First-principles data

NiHf4S8 in C2/m | DFT (r2SCAN) | mean Bader charge on nickel atoms 0.62 e | mean Bader charge on hafnium atoms 2.15 e | mean Bader charge on sulfur atoms -1.15 e
Hf3Ni2PtZn3 in P-62m | DFT (r2SCAN) | magnitude of the Ni quadrupole coupling constant 24.9 MHz | position of the highest-frequency peak in the nickel NQR spectrum 12.4 MHz | zinc electric field gradient (Vzz) 1.94 ×10²¹ V/m² | EFG asymmetry (Zn) 0.37 | magnitude of the Zn quadrupole coupling constant 5.71 MHz | position of the highest-frequency peak in the zinc NQR spectrum 1.67 MHz
Nb4InC2O in P-6m2 | DFT (r2SCAN) | Nb–C nearest-neighbor distance 2.16 Å | Nb–O nearest-neighbor distance 2.39 Å | Nb–In nearest-neighbor distance 3.05 Å
BaAuGaGe2 in I-4m2 | DFT (r2SCAN) | barium electric field gradient (Vzz) 0.83 ×10²¹ V/m² | EFG asymmetry (Ba) 0.00 | magnitude of the Ba quadrupole coupling constant 4.74 MHz | position of the highest-frequency peak in the barium NQR spectrum 2.37 MHz | gallium electric field gradient (Vzz) -6.45 ×10²¹ V/m² | EFG asymmetry (Ga) 0.00
Na8As2Se in C2/m | r²SCAN+rVV10 | electron effective mass at 22° from [10−1] 0.13 m₀ | electron effective mass perpendicular to that direction 0.14 m₀
La3Rh2Ag2Ge4 in Immm | DFT (r2SCAN) | Fermi-level density of states 0.59 per eV per atom
ScRuIn3 in Pm-3m | DFT (r2SCAN) | calculated bandgap energy 0.00 eV
Ba2CaZn3F12 in R-3m | DFT (r2SCAN) | ΔE(VB1–VB2) 0.36 eV
La5P4S in I4/mmm | r²SCAN+rVV10 | width of the photon-energy range with hyperbolic dispersion 0.00 eV | average interband contribution to Im(ε) in the 800–2500 nm range 2.1
SrNi2Sb2 in P4/nmm | DFT (r2SCAN) | Sr 4d partial density of states at the Fermi level per eV per Sr atom 0.38 | Ni 3d partial density of states at the Fermi level per eV per Ni atom 0.73 | Sb 5s partial density of states at the Fermi level per eV per Sb atom 0.063 | Sb 5p partial density of states at the Fermi level per eV per Sb atom 0.42
Hf3Pd4P4 in Pm | DFT (r2SCAN) | mean atomic volume 16.6 Å^3/atom
CaYCu4 in Immm | DFT (r2SCAN) | λ at the reflectance dip 520 nm | reflectivity at the dip 51 %
Mn2NiZn9 in P-1 | DFT (r2SCAN) | worst-axis ρ0λ 19.7 ×10⁻¹⁶ Ω m²
auerbakhite (Tl2MnAs2S5) | DFT (r2SCAN) | electron effective mass along a 0.68 m₀ | electron effective mass along the b axis 0.95 m₀ | electron effective mass along the c axis 3.1 m₀
La2RhCu in P2_1/m | DFT (r2SCAN) | plasma frequency ωp 3.86 eV | vF,rms 4.35 ×10⁵ m/s | λ × ρ0 15.3 ×10⁻¹⁶ Ω m² | plasma frequency along the direction where it is lowest 3.31 eV | largest principal plasma frequency 4.33 eV | resistivity scaling figure of merit ρλ for the best axis 12.3 ×10⁻¹⁶ Ω m²
FrNaPbF6 in P312 | DFT (r2SCAN) | 6s orbital population per Pb atom (occupied states) 0.8 | normalized first moment of the occupied Pb 6s projected density of states about the VBM -5.52 eV | 6p orbital population per Pb atom (occupied states) 0.7 | normalized first moment of the occupied Pb 6p projected density of states about the VBM -2.21 eV | 2p orbital population per F atom (occupied states) 5.6 | normalized first moment of the occupied F 2p projected density of states about the VBM -0.89 eV